r²SCAN predicts that LaMgRu (Cmce) has an intensity reflection coefficient at 450 nm of 46 %, an intensity reflection coefficient at 550 nm of 50 %, an intensity reflection coefficient at 633 nm of 48 % and an intensity reflection coefficient at 650 nm of 46 %.
r²SCAN gives ScTiO (P4/nmm) an intensity reflection coefficient at 450 nm of 32 %, an intensity reflection coefficient at 550 nm of 40 %, an intensity reflection coefficient at 633 nm of 50 % and an intensity reflection coefficient at 650 nm of 51 %.
r²SCAN gives ordered Pt2Sn0.5Ge0.5 (C2/c) an intensity reflection coefficient at 450 nm of 53 %, an intensity reflection coefficient at 550 nm of 57 %, an intensity reflection coefficient at 633 nm of 58 % and an intensity reflection coefficient at 650 nm of 59 %.
r²SCAN gives La6Ru2RhPt (R3) an intensity reflection coefficient at 450 nm of 51 %, an intensity reflection coefficient at 550 nm of 52 %, an intensity reflection coefficient at 633 nm of 50 % and an intensity reflection coefficient at 650 nm of 51 %.
r²SCAN gives Ta8Mn (I4/mmm) an intensity reflection coefficient at 450 nm of 48 %, an intensity reflection coefficient at 550 nm of 50 %, an intensity reflection coefficient at 633 nm of 56 % and an intensity reflection coefficient at 650 nm of 58 %.
r²SCAN predicts that Y2MgSn2 (P4/mbm) has an intensity reflection coefficient at 450 nm of 47 %, an intensity reflection coefficient at 550 nm of 49 %, an intensity reflection coefficient at 633 nm of 52 % and an intensity reflection coefficient at 650 nm of 52 %.
r²SCAN predicts that Sc3OsZn2 (Cmmm) has an intensity reflection coefficient at 450 nm of 49 %, an intensity reflection coefficient at 550 nm of 51 %, an intensity reflection coefficient at 633 nm of 46 % and an intensity reflection coefficient at 650 nm of 44 %.
r²SCAN predicts that Sr3Cu2O7 (I4/mmm) has an intensity reflection coefficient at 450 nm of 41 %, an intensity reflection coefficient at 550 nm of 50 %, an intensity reflection coefficient at 633 nm of 53 % and an intensity reflection coefficient at 650 nm of 53 %.
r2SCAN+rVV10 gives ordered La2AsTe0.5S0.5 (Imma) an intensity reflection coefficient at 450 nm of 27 %, an intensity reflection coefficient at 550 nm of 27 %, an intensity reflection coefficient at 633 nm of 19 % and an intensity reflection coefficient at 650 nm of 18 %.
r2SCAN+rVV10 predicts that Ca2RuGa (R3m) has an intensity reflection coefficient at 450 nm of 60 %, an intensity reflection coefficient at 550 nm of 60 %, an intensity reflection coefficient at 633 nm of 57 % and an intensity reflection coefficient at 650 nm of 57 %.
r2SCAN+rVV10 gives AgCu2SbTe4 (I-42m) an intensity reflection coefficient at 450 nm of 35 %, an intensity reflection coefficient at 550 nm of 41 %, an intensity reflection coefficient at 633 nm of 41 % and an intensity reflection coefficient at 650 nm of 40 %.
r²SCAN predicts that La2Au6Al3 (R-3c) has an intensity reflection coefficient at 450 nm of 48 %, an intensity reflection coefficient at 550 nm of 53 %, an intensity reflection coefficient at 633 nm of 55 % and an intensity reflection coefficient at 650 nm of 55 %.
r2SCAN+U+rVV10 gives CuIBr (P21/c) an intensity reflection coefficient at 450 nm of 28 %, an intensity reflection coefficient at 550 nm of 32 %, an intensity reflection coefficient at 633 nm of 33 % and an intensity reflection coefficient at 650 nm of 33 %.
r²SCAN gives Ag4Zn5Sn (Immm) an intensity reflection coefficient at 450 nm of 57 %, an intensity reflection coefficient at 550 nm of 69 %, an intensity reflection coefficient at 633 nm of 77 % and an intensity reflection coefficient at 650 nm of 78 %.
r2SCAN+rVV10 predicts that Sr2TlN (Cmcm) has an intensity reflection coefficient at 450 nm of 40 %, an intensity reflection coefficient at 550 nm of 34 %, an intensity reflection coefficient at 633 nm of 44 % and an intensity reflection coefficient at 650 nm of 46 %.
r²SCAN predicts that MgTiCu4Zn2 (P4/mmm) has an intensity reflection coefficient at 450 nm of 52 %, an intensity reflection coefficient at 550 nm of 46 %, an intensity reflection coefficient at 633 nm of 50 % and an intensity reflection coefficient at 650 nm of 51 %.
r²SCAN gives CaNiRu (Imma) an intensity reflection coefficient at 450 nm of 59 %, an intensity reflection coefficient at 550 nm of 63 %, an intensity reflection coefficient at 633 nm of 64 % and an intensity reflection coefficient at 650 nm of 64 %.
r²SCAN gives Y3Pt4Al2 (C2/m) an intensity reflection coefficient at 450 nm of 44 %, an intensity reflection coefficient at 550 nm of 45 %, an intensity reflection coefficient at 633 nm of 56 % and an intensity reflection coefficient at 650 nm of 57 %.
r²SCAN gives Er2Ni2Ga (Immm) an intensity reflection coefficient at 450 nm of 52 %, an intensity reflection coefficient at 550 nm of 53 %, an intensity reflection coefficient at 633 nm of 55 % and an intensity reflection coefficient at 650 nm of 56 %.
r²SCAN gives Ti2Pd9Zn (P4/mmm) an intensity reflection coefficient at 450 nm of 62 %, an intensity reflection coefficient at 550 nm of 64 %, an intensity reflection coefficient at 633 nm of 67 % and an intensity reflection coefficient at 650 nm of 66 %.
r²SCAN predicts that ScZr2Ni9 (P4/mmm) has an intensity reflection coefficient at 450 nm of 60 %, an intensity reflection coefficient at 550 nm of 64 %, an intensity reflection coefficient at 633 nm of 65 % and an intensity reflection coefficient at 650 nm of 65 %.
r²SCAN gives Zn4Ga (C2/m) an intensity reflection coefficient at 450 nm of 79 %, an intensity reflection coefficient at 550 nm of 77 %, an intensity reflection coefficient at 633 nm of 77 % and an intensity reflection coefficient at 650 nm of 77 %.
r²SCAN predicts that Nb2IrGa3 (P6_3/mmc) has an intensity reflection coefficient at 450 nm of 50 %, an intensity reflection coefficient at 550 nm of 50 %, an intensity reflection coefficient at 633 nm of 52 % and an intensity reflection coefficient at 650 nm of 51 %.
r²SCAN gives ZrNbMn (I4mm) an intensity reflection coefficient at 450 nm of 54 %, an intensity reflection coefficient at 550 nm of 57 %, an intensity reflection coefficient at 633 nm of 62 % and an intensity reflection coefficient at 650 nm of 63 %.
r2SCAN+rVV10 predicts that La2LuSe3 (P-3m1) has an intensity reflection coefficient at 450 nm of 20 %, an intensity reflection coefficient at 550 nm of 30 %, an intensity reflection coefficient at 633 nm of 52 % and an intensity reflection coefficient at 650 nm of 56 %.
r²SCAN predicts that Ho3Ni6Al2 (Im-3m) has an intensity reflection coefficient at 450 nm of 52 %, an intensity reflection coefficient at 550 nm of 65 %, an intensity reflection coefficient at 633 nm of 69 % and an intensity reflection coefficient at 650 nm of 67 %.
r²SCAN predicts that Ag2Zn8Al3 (P2/m) has an intensity reflection coefficient at 450 nm of 80 %, an intensity reflection coefficient at 550 nm of 76 %, an intensity reflection coefficient at 633 nm of 77 % and an intensity reflection coefficient at 650 nm of 77 %.
r²SCAN predicts that Rh3CuAl4 (Pmmm) has an intensity reflection coefficient at 450 nm of 42 %, an intensity reflection coefficient at 550 nm of 53 %, an intensity reflection coefficient at 633 nm of 60 % and an intensity reflection coefficient at 650 nm of 61 %.
r²SCAN predicts that Y3Hf3Rh9Si2 (P-62m) has an intensity reflection coefficient at 450 nm of 41 %, an intensity reflection coefficient at 550 nm of 47 %, an intensity reflection coefficient at 633 nm of 57 % and an intensity reflection coefficient at 650 nm of 58 %.
r²SCAN predicts that Hf3Ir3GaGe2 (P-62m) has an intensity reflection coefficient at 450 nm of 47 %, an intensity reflection coefficient at 550 nm of 47 %, an intensity reflection coefficient at 633 nm of 51 % and an intensity reflection coefficient at 650 nm of 52 %.
r²SCAN predicts that ordered Hf2Ga0.5Al0.5 (P4/mcc) has an intensity reflection coefficient at 450 nm of 48 %, an intensity reflection coefficient at 550 nm of 43 %, an intensity reflection coefficient at 633 nm of 44 % and an intensity reflection coefficient at 650 nm of 45 %.
r²SCAN predicts that Sr8Ag3Au2 (Cmmm) has an intensity reflection coefficient at 450 nm of 49 %, an intensity reflection coefficient at 550 nm of 61 %, an intensity reflection coefficient at 633 nm of 71 % and an intensity reflection coefficient at 650 nm of 70 %.